Simulation summary

formula	space group	system	functional	result	experiment
Si2TeS3	P2_1, No. 4	(001) face	r2SCAN+rVV10	specific surface energy 0.11 J m-2	-
Sc5Se6	C2/m	-	r2SCAN, for the best-conducting or the mean polarisation	ħω_p of the lowest plasmon (most conductive polarisation or polarisation average) 1.70 eV	-
W2Si3As3SeS3	P-6, No. 174	-	r2SCAN+rVV10	E_form -0.46 eV per atom	-
Ca2Si5N8	Cc, No. 9	-	r2SCAN	fully quasi-harmonic mean linear thermal expansivity at T = 300 K computed with r2SCAN 2.6 ppm/°C; degree of cancellation of the positive thermal expansivity contribution by negative-γ phonon modes at T = 300 K (r2SCAN meta-GGA) 0.00 %	-
Ba2ScHfO6	Fm-3m, No. 225	-	r2SCAN, from the Fermi surface	directionally averaged Drude plasma energy 1.97 eV	-
cadmium selenide	Pa-3, No. 205	(100) face	r2SCAN	specific surface energy 0.32 J m-2	-
alpha-vanadium pentoxide	Pmmn, No. 59	-	r2SCAN+rVV10	E_form -2.51 eV per atom	formation enthalpy = -373 kcal/mol (298 K)
Ni2Ir	Cmcm, No. 63	-	r2SCAN	shear modulus μ 108 GPa; modulus of elasticity in tension 283 GPa	-
TlAgAl2Si2O8	R3, No. 146	temperature: 300	Boltzmann equation in r2SCAN	κ_l,avg (300 K, phonon BTE, r2SCAN) 1.10 W/m-K; smallest eigenvalue of the κ_L tensor at 300 K (r2SCAN-BTE) 1.10 W/m-K; ratio of largest to smallest principal lattice thermal conductivity at 300 K from the phonon Boltzmann equation at the r²SCAN level 1.00; r2SCAN average phonon linewidth-to-frequency ratio at 300 K 4.2 %; Wigner coherence term as a fraction of the total lattice thermal conductivity at 300 K (r2SCAN, Boltzmann transport) 46.39 %	-
RuIrSb5Te	C2/m	-	r2SCAN	shear modulus μ 66 GPa; modulus of elasticity in tension 163 GPa	-
Hf3Ti5N10	C2/m	-	r2SCAN	volume 10.5 Å³ per atom	-
CoOCl	Pmmn, No. 59	-	r2SCAN+U+rVV10	net spin moment 0.00 Bohr magnetons per atom	-